Within DFT (LDA), a (100) slab of tetragonal ordered CdS0.5Se0.5 (space group P4/nmm, #129) (4.0 Å thin film) is found to have a CBM depth below vacuum of 4.6 eV. A (11-20) slab of β-sodium disulfide (space group P6_3/mmc, #194) (6.8 Å thin film) was studied in DFT (LDA), where its CBM depth below vacuum equals 2.9 eV. Within WC, a two-dimensional crystal of Bi2 Mn1 Te4 (biaxially strained in-plane by +0.8%) is found to have a CBM depth below vacuum of 3.9 eV. A two-dimensional crystal of monoclinic arsenic triselenide (space group P2_1/c, #14) (layer number N = 1) was studied in PBE0@PBE, where its CBM depth below vacuum equals 3.0 eV. Within PBE+D3(BJ), a two-dimensional crystal of triclinic Br1 Mo1 Te4 (space group P-1, #2) (2-layer) is found to have a CBM depth below vacuum of 4.0 eV. A (001) slab of stishovite (silica) (space group P4_2/mnm, #136) (8.1 Å thin film) was studied in r2SCAN+D3(BJ)-ATM, where its CBM depth below vacuum equals 3.6 eV. As measured, SiO2 (amorphous) has an electron affinity of 0.9 eV (300 K, approximate). Within PBE+D3(BJ), a two-dimensional crystal of trigonal Mo1 Se1 Te1 (space group P-3m1, #164) (4-layer) is found to have a CBM depth below vacuum of 3.7 eV. Within rev-vdW-DF2, a two-dimensional crystal of monoclinic ordered GeSe0.5Te0.5 (space group P2_1/m, #11) (2-layer) (remark: doubtful: the cells may differ in a second way, such as a distortion that only some of them made, so their differences needn't come from the stated change) is found to have a CBM depth below vacuum of 4.0 eV. A (11-20) slab of w-boron nitride (space group P6_3mc, #186) (5.1 Å thin film) was studied in DFT-r2SCAN, where its CBM depth below vacuum equals 2.3 eV. In the lab, BN (cubic, F-43m) shows an electron affinity of -0.3 eV. A (111) slab of Ge (germanium) (13.3-Å-thick slab passivated with hydrogen) was studied in DFT-r2SCAN, where its CBM depth below vacuum equals 4.1 eV. Within DFT-PBEsol, a (010) slab of monoclinic Cd5 Hg1 Se3 Te3 (space group Cm, #8) (6.7 Å thin film) is found to have a CBM depth below vacuum of 4.1 eV. Within DFT-PBE, a (100) slab of tetragonal ordered Hf0.5Ti0.5O2 (space group I-4m2, #119) (7.8 Å thin film) is found to have a CBM depth below vacuum of 3.9 eV. A two-dimensional crystal of monoclinic CrCl3 (chromium(III) chloride) (space group C2/m, #12) (2-layer) was studied in rev-vdW-DF2, where its CBM depth below vacuum equals 5.1 eV. A (010) slab of monoclinic Ge2 N4 Si1 (space group P2_1/m, #11) (7.6 Å thin film) was studied in DFT-PBEsol, where its CBM depth below vacuum equals 5.0 eV. Neutral Bi_Sb in a sheet of Bi1 Sb1 Te3 (periodic cell with 20 atoms) was studied in PBE+rVV10L, where its CBM depth below vacuum equals 4.3 eV. A (110) slab of galena (lead sulfide) (space group Fm-3m, #225) (4.2 Å thin film) was studied in WC, where its CBM depth below vacuum equals 3.0 eV. Experimentally, PbS (Fm-3m) has an electron affinity of 4.6 eV (300 K). A (10-10) slab of hexagonal diamond (carbon) (8.7-Å-thick slab passivated with hydrogen) was studied in revPBE, where its CBM depth below vacuum equals 0.9 eV. A sheet of In2SeS (space group R3m) (3 layers) was studied in PBE+D3(BJ) (remark: doubtful), where its CBM depth below vacuum equals 5.0 eV. Within HSE06@PBE, a two-dimensional crystal of GaS (gallium(II) sulfide) is found to have a CBM depth below vacuum of 3.5 eV. A two-dimensional crystal of hexagonal AlN (aluminum nitride) (space group P-6m2, #187) (3-layer) was studied in HSE06@PBE, where its CBM depth below vacuum equals 2.4 eV. Experimentally, AlN (wurtzite, P63mc) has an electron affinity of 1.9 eV (298 K). A two-dimensional crystal of PbSeO3 (lead selenite) was studied in DFT-r2SCAN, where its CBM depth below vacuum equals 1.9 eV. Within PBE0@PBE, a (001) slab of scheelite-type KO4I (9.7 Å thin film) is found to have a CBM depth below vacuum of 4.2 eV. A (11-20) slab of rhombohedral As1 Ga2 N1 (space group R3m, #160) (5.5 Å thin film) was studied in PBE+D3, where its CBM depth below vacuum equals 4.6 eV. The (11-20) surface of PbSnTe2 (space group R-3m) (8.9 Å film) was studied in HSE06@PBE, where its CBM depth below vacuum equals 3.7 eV.